crystal & case & method & remark & C–H bond distance in the adsorbate [angstrom] & C–Si bond distance in the adsorbate [angstrom] & longest silicon-hydrogen bond length in the adsorbate [angstrom] \\
\hline
SiH3CH3 on Ru/Si-terminated CsCl-type RuSi(110) precovered with 13.4 O atoms per square nanometre & periodic surface cell of 0.97 square nanometres & rev-vdW-DF2 & the surface itself rearranges; the layer rearranges into a lower form than its reference; it may split as it lands; may include a further rebuilding of the surface & 1.10 & 1.88 & 1.50 \\
SiH3CH3 adsorbed on Si-terminated tetragonal MoSi2(112) precovered with 3.6 (Cp) per nm² & periodic surface cell of 1.65 square nanometres & rev-vdW-DF2 & the search may have missed a lower arrangement of the layer & 1.10 & 1.88 & 1.50 \\
SiH3CH3* on TaSi2(10-12) (Si-terminated) with 7.9 Br per nm² pre-adsorbed & periodic surface cell of 1.53 square nanometres & rev-vdW-DF2 & the surface itself rearranges; an adsorbed state may be short-lived; the layer has a lower arrangement that the search missed; may include a further rebuilding of the surface & 1.10 & 1.88 & 1.50 \\
SiH3CH3 adsorbate on tetragonal WSi2(112) (Si termination) precovered with N(CH3)2 at 4.0 nm⁻² & periodic surface cell of 1.24 square nanometres & rev-vdW-DF2 & - & 1.10 & 1.88 & 1.50 \\